Computed values

- Cu (copper) (#225), [11-2] shear on (111) at fixed hydrostatic p = 8 GPa, other σ_ij relaxed, σ and ε taken with respect to the unsheared state at p: r2SCAN relative volume change at 14% shear strain 0.2 %, relative volume change at 17.5% shear strain 0.3 %
- SiO2-on-silicon system with (001) substrate orientation, Si atom (bonded to 1 N at 1.72 Å and 3 Si at 2.34 to 2.42 Å; bonded to the added N; 0.7 Å into the Si from the interface) at a Si dangling bond (backed by three Si, a model of the Pb1 centre) with added NH2 (charge 0; 0.6 Å into the amorphous SiO2 from the interface) in a stack: r²SCAN ΔSCF on HSE06 geometries (remark: atoms' shifts narrowly missed their lab check; one small model of the interface; the frozen core made Si's shifts 12% too large in test molecules) ΔE_B(Si 2p) referenced to the mean E_B inside the Si without the defect 0.47 eV